Formula, Space group, Case, Method, Net spin moment of the cell [μB], Largest spin moment on one atom [μB]
Cd4Hg3S6Se, R3m, "neutral S vacancy (site 6 of 6), 42-atom cell", TM, 0.000, 0.000
MgSeO4, "I-4, No. 82", "niobium dopant on a selenium site (Nb_Se), 1 in 8", TASK, 0.997, 0.233